Simulation summary

(1̄11)-oriented monoclinic ZrO₂ after surface hydroxylation (4.5 × 10¹⁴ OH/cm² in bridging sites), surface Zr atom (bonded to 8 O; 1.9 Å below the adsorbate-free surface's top heavy atom) beside intact adsorbed BCl3, coverage 0.75 per nm² by r2SCAN ΔSCF on r2SCAN+rVV10 geometries (remark: its lab check passed, but had no case like this; its calibration, in a metal, may not carry over; a bond of the surface opens; less sure for a transition metal in a compound) => Zr 3d5/2 BE (vs. E_vac of the adsorbate-free surface, one-point calibration to experiment) 186.31 eV